anisotropic Eliashberg theory in r²SCAN gives Nb₂ZrC₃ [#12] an anisotropic Eliashberg Tc with the r2SCAN functional (incl. SOC correction, if any) of 8.5 K. anisotropic Eliashberg theory in r²SCAN predicts that CdCuNb₈ [#99] (spin-orbit: if heavy) has an anisotropic Eliashberg Tc with the r2SCAN functional (incl. SOC correction, if any) of 7.5 K. anisotropic Eliashberg theory in r²SCAN predicts that Ga₂Zn₂Ba [#139] (spin-orbit: if heavy) has an anisotropic Eliashberg Tc with the r2SCAN functional (incl. SOC correction, if any) of 1.6 K. anisotropic Eliashberg theory in r²SCAN gives AlB2-type ScB₂ (spin-orbit: if heavy) an anisotropic Eliashberg Tc with the r2SCAN functional (incl. SOC correction, if any) of 0.2 K. anisotropic Eliashberg theory in r²SCAN predicts that Pd₆PH₃ [#99] (spin-orbit: if heavy) has an anisotropic Eliashberg Tc with the r2SCAN functional (incl. SOC correction, if any) of 7.3 K. anisotropic Eliashberg theory in r²SCAN predicts that Ti₃ON₃ [#217] has an anisotropic Eliashberg Tc with the r2SCAN functional (incl. SOC correction, if any) of 3.4 K. anisotropic Eliashberg theory in r²SCAN predicts that B20 NiSi [#198] has an anisotropic Eliashberg Tc with the r2SCAN functional (incl. SOC correction, if any) of 0.0 K. anisotropic Eliashberg theory in r²SCAN predicts that Y₃CS [#5] (spin-orbit: if heavy) has an anisotropic Eliashberg Tc with the r2SCAN functional (incl. SOC correction, if any) of 0.0 K. anisotropic Eliashberg theory in r²SCAN predicts that NiCoSi₄ [#166] (spin-orbit: if heavy) has an anisotropic Eliashberg Tc with the r2SCAN functional (incl. SOC correction, if any) of 0.0 K. anisotropic Eliashberg theory in r²SCAN gives Be₂Pd [#62] an anisotropic Eliashberg Tc with the r2SCAN functional (incl. SOC correction, if any) of 0.4 K. anisotropic Eliashberg theory in r²SCAN gives Nb₃Zr₃C [#227] (spin-orbit: if heavy) an anisotropic Eliashberg Tc with the r2SCAN functional (incl. SOC correction, if any) of 15.7 K. anisotropic Eliashberg theory in r²SCAN gives TcMo₄SiB₂ [#38] an anisotropic Eliashberg Tc with the r2SCAN functional (incl. SOC correction, if any) of 8.4 K. anisotropic Eliashberg theory in r²SCAN predicts that Mo [#229] has an anisotropic Eliashberg Tc with the r2SCAN functional (incl. SOC correction, if any) of 1.0 K. anisotropic Eliashberg theory in r²SCAN predicts that Be₄Cu₃Rh [#229] (spin-orbit: if heavy) has an anisotropic Eliashberg Tc with the r2SCAN functional (incl. SOC correction, if any) of 3.2 K. anisotropic Eliashberg theory in r²SCAN predicts that Sc₄BC₄ [#139] (spin-orbit: if heavy) has an anisotropic Eliashberg Tc with the r2SCAN functional (incl. SOC correction, if any) of 0.0 K. anisotropic Eliashberg theory in r²SCAN gives LaAg3Zn2 [P6/mmm] (spin-orbit: if heavy) an anisotropic Eliashberg Tc with the r2SCAN functional (incl. SOC correction, if any) of 0.9 K. anisotropic Eliashberg theory in r²SCAN gives Ba6O5 [P4/mmm] (spin-orbit: if heavy) an anisotropic Eliashberg Tc with the r2SCAN functional (incl. SOC correction, if any) of 0.5 K. anisotropic Eliashberg theory in r²SCAN gives V₃B₇ [#175] (spin-orbit: if heavy) an anisotropic Eliashberg Tc with the r2SCAN functional (incl. SOC correction, if any) of 0.0 K. anisotropic Eliashberg theory in r²SCAN predicts that Ru₃Ti₃AsP₂ [#174] has an anisotropic Eliashberg Tc with the r2SCAN functional (incl. SOC correction, if any) of 12.5 K. anisotropic Eliashberg theory in r²SCAN predicts that Nb4CoSi [P4/mcc] (spin-orbit: if heavy) has an anisotropic Eliashberg Tc with the r2SCAN functional (incl. SOC correction, if any) of 6.7 K. anisotropic Eliashberg theory in r²SCAN predicts that RuGe [Pnma] (spin-orbit: if heavy) has an anisotropic Eliashberg Tc with the r2SCAN functional (incl. SOC correction, if any) of 0.5 K. anisotropic Eliashberg theory in r²SCAN gives TiZr₂N [#71] an anisotropic Eliashberg Tc with the r2SCAN functional (incl. SOC correction, if any) of 0.3 K. anisotropic Eliashberg theory in r²SCAN predicts that SiB4As3 [P-43m] (spin-orbit: if heavy) has an anisotropic Eliashberg Tc with the r2SCAN functional (incl. SOC correction, if any) of 1.0 K. anisotropic Eliashberg theory in r²SCAN gives NbTi₃N₄ [#139] (spin-orbit: if heavy) an anisotropic Eliashberg Tc with the r2SCAN functional (incl. SOC correction, if any) of 22.4 K.